Computed values

With r²SCAN, we obtain for Mg4PdSn3 (P4/mmm) a palladium 4d density of states at the Fermi energy per eV per palladium atom of 0.085, a tin 5s density of states at the Fermi energy per eV per tin atom of 0.078 and a tin 5p density of states at the Fermi energy per eV per tin atom of 0.40. Calculations on Mg6Cu6Zn (P6/mmm) with r²SCAN yield an Im ε_inter at ħω = 0.5 eV of 76, an Im ε_inter at ħω = 0.75 eV of 68, an Im ε_inter at ħω = 1 eV of 57, an Im ε_inter at ħω = 1.25 eV of 34, an Im ε_inter at ħω = 1.5 eV of 32 and an Im ε_inter at ħω = 2 eV of 16. With r²SCAN, we obtain for Ca3Ni6GaB2 (R-3m) a shear modulus of elasticity of 52.9 GPa, an elastic modulus (E) of 136 GPa, a transverse contraction ratio of 0.29, a density of 5.72 g/cc, an inverse volume compressibility of 109 GPa and an elastic anisotropy (universal index) of 0.31. Calculations on K2GeTeS2 (C2/m) with r2SCAN+rVV10 yield an energy separation between the two highest valence bands of 0.42 eV. With r²SCAN, we obtain for In2Hf3S6 (C2/m) a R at λ = 450 nm of 34 %, a R at λ = 550 nm of 24 %, a R at λ = 633 nm of 24 % and a R at λ = 650 nm of 25 %. Calculations on Ba4CuAg3 (Pmm2) with r²SCAN (remark: metallic, and in good metals electrons carry most of the heat) yield a B/G of 2.11, a longitudinal wave velocity of 2.56 km/s, a transverse sound velocity of 1.38 km/s, an average speed of sound of 1.54 km/s, a T_Debye of 140 K and an amorphous limit of the lattice thermal conductivity of 0.27 W/m-K. Calculations on GaNb4Se4S4 (F-43m) with r²SCAN yield a Curie temp. of 3.4 K, a mean-field transition temperature T_MF of 23 K and an asymptotic Curie temperature of 23 K. Calculations on C4H10N8O6 (P-1) with r2SCAN+rVV10 yield a mean C Bader volume of 5.8 Å3, a mean H Bader volume of 2.3 Å3, a mean O Bader volume of 15.4 Å3 and a mean N Bader volume of 12.6 Å3.